Simulation summary

crystal, space group, system, theory, WF [eV]
WIr, Pnma, (010) surface, r²SCAN, 5.04